Ga-site Mn next to the N vacancy in wurtzite GaN (charge +1, spin 2, about Cs symmetry, nucleus: Ga with 4 N at 1.94 to 1.96 Å, 3.13 Å from the atom with the most spin, mean of 2 alike) was studied in DD-PBE0 on HSE06 geometries, where its CQ(⁶⁹Ga) equals 6.96 MHz and its spin density integrated over the atom's Voronoi cell equals 0.010 electrons.